a-SiO2 surface, OH coverage 4.1 nm⁻², reaction O-H* + (O)2InMe* → (O)3In* + CH4 (later ligand exchange; following O-H* + InMe3 → O-InMe2* + CH4 and then O-H* + O-InMe2* → (O)2InMe* + CH4; the grafted In is bonded to two O of the surface), A = 1.45 nm² per surface cell
functional: transition-state theory on RPBE//r2SCAN+rVV10
remark: r2SCAN+rVV10 missed its lab check on barriers; may be largely strain; one patch of a glass that a learned potential made
log10 of the rate constant of crossing the barrier in s⁻¹ (from the start of the path, 100 °C): -5.8
log10 of the rate constant of crossing the barrier in s⁻¹ (from the start of the path, 200 °C): -2.0
log10 of the rate constant of crossing the barrier in s⁻¹ (from the start of the path, 300 °C): 0.5
log10 of the rate constant of crossing the barrier in s⁻¹ (from the start of the path, 400 °C): 2.3

a free-standing (10-10) film of 12 cation layers cut from α (corundum, R-3c) Al2O3, indexed on a 4.8 × 4.8 × 13.0 Å cell, with 2 × (O replaced by 2 F) on each face per 62 Å² cell
functional: r2SCAN+rVV10
remark: not checked against measurements
spacing between cation layers 1 and 2 (counted from the face with the higher vacuum level): 1.495 Å
spacing between cation layers 2 and 3 (counted from the face with the higher vacuum level): 1.377 Å
spacing between cation layers 3 and 4 (counted from the face with the higher vacuum level): 1.355 Å
spacing between cation layers 4 and 5 (counted from the face with the higher vacuum level): 1.380 Å
spacing between cation layers 5 and 6 (counted from the face with the higher vacuum level): 1.365 Å
spacing between cation layers 6 and 7 (counted from the face with the higher vacuum level): 1.376 Å

Si(100)-(2×1), with one H on each dimer atom, etch step (*Si)2(*SiH)CH + H(g) → (*Si)2CH2 + *SiH• (H• breaking the C-Si dimer bond, from the C side; C in place of the reacting Si atom), 1.18 nm² cell
functional: r2SCAN+rVV10
length of the new C-H bond in the product: 1.10 Å

gaseous W(CO)3, name: tricarbonyltungsten
functional: ωB97M-V//ωB97X-D3(BJ)
W 5d share of the orbital emptied by vertical ionization: 67 %
O 2p share of the orbital emptied by vertical ionization: 21 %
C 2p share of the orbital emptied by vertical ionization: 10 %
root-mean-square radius of the orbital emptied by vertical ionization: 1.8 Å

a Si dangling bond (backed by three O) near the interface of SiO2 on Si(001) (model 2), 2.6 Å into the amorphous SiO2 from interface 1, total charge 0, reaction: among the atoms of Si• + HCl, a step that breaks H-Cl and Si-H and forms Si-H and Si-Cl
functional: r2SCAN + transition-state theory with a kT/h prefactor
remark: one path at one site in one model; a more direct path may be much lower; not checked against measurements
log10 of the zero-point-corrected forward rate per second (at 125 °C): -2.2
log10 of the zero-point-corrected forward rate per second (at 400 °C): 4.2
log10 of the zero-point-corrected reverse rate per second (at 125 °C): 2.5
log10 of the zero-point-corrected reverse rate per second (at 400 °C): 7.0

hexagonal wurtzite GaN having Be on 18.8% of its cation sites and compensating vacancies on 6.25% of its N sites, fully relaxed, single Ga39Be9N45 SQS, single domain
functional: r2SCAN
remark: the same calculation in r2SCAN+rVV10 missed its lab check
piezoelectric constant d33: 2.9 pm/V
piezoelectric constant d31: -1.6 pm/V
piezoelectric constant d15: -2.8 pm/V
piezoelectric constant d33,f of a clamped film (along c): 2.06 pm/V

heavily nitrogen-doped 4H-SiC (P6_3mc) with 1.56% carbon-site substitution (7.6×10²⁰ cm⁻³), neutral dopants periodically arranged on quasi-cubic sites (4 Si neighbors, symmetry 3m), undoped lattice constants from r2SCAN, SOC omitted
functional: TASK on r2SCAN geometries
remark: the same calculation in HSE06 missed its lab check; another form is close in energy, and other methods may prefer it; the Fermi level is uncertain
Fermi level above the valence band edge: 3.224 eV

stepped Mo(321) with one Mo atom at a depth of 4.0 Å replaced by Mn
functional: RPBE on rescaled rev-vdW-DF2 geometries
remark: the same calculation in rev-vdW-DF2 missed its lab check on pure metals; its moment differs between functionals, so its structure may too
substitution energy (Mn taken from a free Mn atom, Mo returned to solid Mo): -2.79 eV

gaseous CFBr2I⁻, doublet, anion of: dibromofluoroiodomethane
functional: ωB97X-D3(BJ)
Hirshfeld charge on the C atom: -0.06 e
Hirshfeld charge on the F atom: -0.10 e
Hirshfeld charge on each Br atom: -0.16 e
Hirshfeld charge on the I atom: -0.52 e
Hirshfeld spin population on the C atom: 0.36
Hirshfeld spin population on the F atom: 0.03

substitutional F at the O site in low-density amorphous InGaZnO4 (ρ = 5.24 g/cm³), O site originally coordinated by two Zn (1.86, 1.89 Å) and one In (2.05 Å), Fermi level at the CBM, referenced to ½F2 and ½O2
functional: HSE06
remark: a learned potential made the glass; not checked against measurements; one site in one model
formation energy (charge +1): -0.91 eV

(11-23) twin boundary in WC-type MoP
functional: r2SCAN
remark: not checked against measurements
work of separation: 3.10 J/m²

amorphous In-Zn-O with In:Zn = 1:1, O atom (neighbours Zn at 1.96 Å (which has 4 O), Zn at 2.08 Å (4 O), In at 2.19 Å (6 O), In at 2.30 Å (4 O); 3.78 Å from the defect) at an O vacancy (charge +1; the missing O was bonded to 1 In and 2 Zn; nearest metals Zn at 1.8 Å, In at 2.0 Å, Zn at 2.3 Å, Zn at 3.4 Å and Zn at 3.5 Å)
functional: LAK on r2SCAN geometries
remark: not checked against measurements; a learned potential made the glass; this form is never the stable one in HSE06
isotropic ¹⁷O hyperfine coupling: -31.8 MHz
principal ¹⁷O hyperfine value (smallest in size): -22.3 MHz
principal ¹⁷O hyperfine value (middle in size): -22.7 MHz
principal ¹⁷O hyperfine value (largest in size): -50.5 MHz

bare C54-phase TiSi2(001), reaction [C6H6N]* + HfCl4 → Cl* + [C6H6N]HfCl3 at a full inhibitor layer of aniline (bound by aniline → C6H6N* + H*; 4.5 per nm²), A = 1.57 nm² per cell
functional: rev-vdW-DF2//r2SCAN+rVV10
remark: not checked against measurements; from a constrained structure, not a true saddle; the slab has a lower form
transition-state energy (relative to the separated reactants): 1.30 eV
activation barrier (from the adsorbed state): 1.61 eV

surface step Co(CH3)Cl* + H* → CoCl* + CH4* on the Al/Co-terminated (110) face of CoAl
functional: rev-vdW-DF2
remark: this method puts whole depositions too far uphill; the program warned about an electronic state
reaction energy (each species adsorbed separately): -0.04 eV

clean tungsten (110) surface, reaction Mo(MeCp)(CO)2(NO) → O* + C8H7MoNO2* (Mo(MeCp)(CO)2(NO) = dicarbonyl(methylcyclopentadienyl)(nitrosyl)molybdenum) at a full inhibitor layer of bis(dimethylamino)dimethylsilane (bound by SiMe2(NMe2)2 → SiC4H12N* + C2H6N*; 1.3 per nm²), A = 1.48 nm² per cell
functional: r2SCAN+rVV10
remark: not checked against measurements; a spectator ligand has slipped on or left its metal; the inhibitors move aside, over an unknown barrier
reaction energy (from the separated reactants to the adsorbed products): -3.94 eV

single Co atom adsorbed on Cu(100) at a biaxial strain of −1.5%
functional: transition-state theory on RPBE with r2SCAN+rVV10's prefactor
remark: not checked against measurements
rate per path of hopping in the easiest direction (25 °C): 3100 s⁻¹
rate per path of hopping in the easiest direction (100 °C): 210000 s⁻¹
rate per path of hopping in the easiest direction (250 °C): 2.5e+07 s⁻¹
rate per path of hopping in the easiest direction (400 °C): 3.5e+08 s⁻¹

gaseous Hf(CF3)Cl3⁺, doublet, rearranged, cation of: trichloro(trifluoromethyl)hafnium
functional: ωB97X-D3(BJ)
Hf-C distance: 2.446 Å
shortest Hf-Cl distance: 2.288 Å

lone Ru ad-atom directly on TaC(100), with no layer in between
functional: transition-state theory on r2SCAN+rVV10
remark: this method missed its lab check on barriers
rate per path of hopping in the easiest direction (25 °C): 9e+08 s⁻¹
rate per path of hopping in the easiest direction (100 °C): 3.2e+09 s⁻¹
rate per path of hopping in the easiest direction (250 °C): 1.3e+10 s⁻¹

electron-impact ion-pair formation from gas-phase HfFCl3 giving HfFCl2⁺ and Cl⁻
functional: CCSD(T)//ωB97X-D3(BJ)
remark: not checked against measurements
thermochemical threshold energy at 0 K: 9.59 eV

amorphous Ga-Zn-O with Ga:Zn = 2:1, O atom (bonded to 1 Ga and 2 Zn; 3.77 Å from the defect) at interstitial H (charge +1; as a hydroxyl; nearest metals Ga at 2.4 Å, Ga at 2.5 Å, Zn at 2.8 Å, Zn at 2.9 Å and Zn at 3.3 Å)
functional: LAK on r2SCAN geometries
remark: such values missed their lab check; a learned potential made the glass; includes a lasting rearrangement of the glass
quadrupole coupling C_Q of ¹⁷O: 3.69 MHz

trisilicon tetranitride, nitrogen recoil atom, prototype: β-Si3N4, PKA site: on 3-fold axis, CN = 3 (Si), cell: 182 atoms, T = 0 K, PKA direction: [-0.17 -0.01 0.19 -1], angle to PKA→bonded neighbor vector: 70°, impact parameter b = 1.2 Å for N 3.8 Å ahead
functional: r2SCAN molecular dynamics
remark: not checked against measurements
energy stored in the relaxed damage (after a recoil of 15.7 eV): 8.39 eV
energy stored in the relaxed damage (after a recoil of 17.2 eV): 8.50 eV

rutile phase of TiO2, (001)-oriented film, pseudomorphic on RhO2, P42/mnm symmetry, axes of the ideal rutile cell with a ≤ b
functional: r2SCAN+rVV10
remark: not checked against measurements
lattice constant a: 4.472 Å
lattice constant b: 4.472 Å
lattice constant c: 3.003 Å
volume per formula unit: 30.02 Å³

hexagonal germanium oxide, Si_Ge defect, each chemical potential set to the energy per atom of the pure element
functional: rev-vdW-DF2 with HSE06 band edges
remark: not checked against measurements
formation energy with Fermi level in mid gap: -3.56 eV
most stable charge with Fermi level in mid gap: 0.00 e

face-centred cubic iridium (100) surface carrying one sulfur adatom per surface cell, A = 118 Å² per surface cell
functional: PBEsol + Boltzmann transport
remark: the same calculation in r2SCAN missed its lab check
diffuseness 1 - p of electron scattering (share of drift momentum lost, 0 if specular): 0.457
added resistivity times thickness per surface of a thick film: 3.35 μΩ cm nm
diffuse-scattering cross-section per defect: 22.9 Å²
rise in resistivity times thickness over the clean surface's, scaled to one defect per nm²: 1.68 μΩ cm nm